At the DFT (r2SCAN) level, RuCo2Ni2Al5 in No. 38 shows a magnetization M of 0.15 μB per atom.
According to DFT-PBEsol, Ni8Zn5HgGe2 in No. 65 (remark: doubtful: the cell and its end members may not have kept one structure) has a mixing energy relative to Ni4Zn3Ge and Ni4Hg3Ge in the I4/mmm structure of 32.63 meV atom⁻¹.
At the PBEsol+SOC level, the Ni3Sn-type UPt3(0001) surface (7.4 Å film) shows a magnetization M of 0.29 μB per atom.
According to PET-OMAD-S (machine-learned potential), a neutral B interstitial in TaNb6C3N4 in Cm (42-atom cell, from the pure elements) has a ΔEf of -1.69 eV.
According to DFT (r2SCAN), Ti4Nb4Rh in I4/mmm has a length of lattice vector a of 9.725 angstrom and a cell parameter along the c axis of 3.203 angstrom.
According to hybrid DFT (HSE06), a neutral Co vacancy in CoAl2 in No. 123 (24-atom cell) has a density of states N(E) averaged over approximately EF ± 0.4 eV of 0.295 states/eV per atom.
According to DFT-PBEsol, Cs2GeBr5I in No. 107 has a polycrystalline shear modulus in the Voigt-Reuss-Hill approximation of 5.97 GPa, a Hill Young's modulus EH of 15.17 GPa, an elastic stiffness c11 of 19.66 GPa, an elastic stiffness c12 of 5.20 GPa, an elastic stiffness c13 of 8.68 GPa and an elastic stiffness c33 of 14.84 GPa.
According to SevenNet-l3i5 (machine-learned potential), K2HfH4F2 in No. 38 has a compression modulus of 34 GPa.
At the optB88-vdW level, a neutral Ir vacancy in MgScIrPt in No. 99 (32-atom cell, from the pure elements) (remark: doubtful: it includes the strain energy of another functional's geometry) shows a ΔEf of 1.64 eV.
At the Stillinger-Weber (force field) level, the Cd4HgSe2Te3(010) surface in No. 160 (9.0 Å film) shows a surface energy σ of 0.59 J/m^2.
At the DFT (r2SCAN) level, the In5PAsSb3(010) surface in No. 44 (8.9 Å film) shows a conduction band minimum below the vacuum level of 3.99 eV.
At the DFT-PBEsol level, Sn at the Ti position in Zr5TiN6 in No. 164 (1 in 4) shows a density of states N(E) averaged over approximately EF ± 0.4 eV of 0.352 states/eV per atom.
According to vdW-DF2, Sn3Te4 in R-3m has a density of states N(E) averaged over approximately EF ± 0.4 eV of 0.698 states/eV per atom.
According to DFT-PBEsol, CsRb3Pt2Bi4 in No. 38 has a calculated E_gap of 0.19 eV.
According to PET-OMAD-S (machine-learned potential), Cd2Zn2Se3Te in No. 5 has a formation energy per atom of -0.55 eV/atom.
At the DFT (r2SCAN) level, the (11-20) surface of Zr4GeC2S in P-6m2 (8.4 Å film) shows a density of states N(E) averaged over approximately EF ± 0.2 eV of 0.468 states/eV per atom.
According to hybrid DFT (HSE06), Sb at the S position in Rb2Cu2STe in No. 38 (1 in 6) has an energy of substitution of 2.41 eV.
According to hybrid DFT (HSE06), the Pb5Sn2S7(010) surface in No. 2 (13.0 Å film) has a calculated E_gap of 1.35 eV.
At the DFT (r2SCAN) level, Mg at the Zn position in stannite-type copper zinc germanium selenide (1 in 4) shows a length of lattice vector a of 5.616 angstrom, a cell parameter along the c axis of 11.15 angstrom, a doped-site bond distance d_avg, averaged over the 4 nearest neighbours of 2.562 angstrom and a change in average atomic volume of 0.948 %.
At the DFT-PBEsol level, the (110) surface of VPd2Au2 in I4/mmm (3.9 Å film) shows a density of states N(E) averaged over approximately EF ± 0.2 eV of 0.980 states/eV per atom.
According to HSEsol, the BaLaNi2As2(11-20) surface in No. 164 (4.1 Å film) has a calculated E_gap of 0.00 eV.
At the DFT (r2SCAN) level, a neutral As antisite on the Mn site in BaMn2As2O in No. 123 (24-atom cell, from the pure elements) (remark: doubtful: it includes the strain energy of another functional's geometry) shows a ΔEf of 3.18 eV.
At the HISS level, the (11-20) surface of RuIrNi2Al4 in R-3m (10.4 Å film) shows a calculated E_gap of 0.00 eV.
According to r2SCAN+SOC, Nb4Pt in No. 69 has a density of states N(E) averaged over approximately EF ± 0.4 eV of 0.974 states/eV per atom.
At the rVV10 level, Br at the Se position (site 4 of 4) in AlSe (aluminum monoselenide) in No. 186 (1 in 24) (remark: doubtful: the moment doesn't fit the electron count, so bands are partly filled on this k-mesh) shows a net spin magnetization integrated over the cell of 0.625 μ_B and a largest on-site spin moment of 0.025 μ_B.
According to DFT (r2SCAN), MoSi2-type Au2Al (remark: doubtful) has a cell parameter along the c axis of 8.829 angstrom.
At the DFT (r2SCAN) level, Nb at the Ti position (site 1 of 2) in Ti3Sn in No. 139 (1 in 27) shows an energy of substitution of 0.49 eV.
At the MACE-MPA-0 (machine-learned potential) level, Au at the Tl position in YPdTl in No. 157 (1 in 9) shows an energy of substitution of -0.51 eV.
According to DFT (LDA), Ga substituting for Si (next to 6 Ti and 3 Zr) in ZrTiSi in P31m (1 in 9) (remark: doubtful: it includes the strain energy of another functional's geometry) has an energy of substitution of 1.35 eV.
At the hybrid DFT (HSE06) level, a neutral Fe vacancy (site 2 of 3) in Fe2Ge3 in No. 116 (40-atom cell, Ge-rich) (remark: doubtful: it includes the strain energy of another functional's geometry) shows a ΔEf of 1.88 eV.
According to hybrid DFT (HSE06), the CoNbGe2(100) surface in No. 129 (12.9 Å film) has a density of states N(E) averaged over approximately EF ± 0.2 eV of 0.326 states/eV per atom.
At the DFT (r2SCAN) level, AlFeNi2C in P4/mmm shows a magnetization M of 0.32 μB per atom.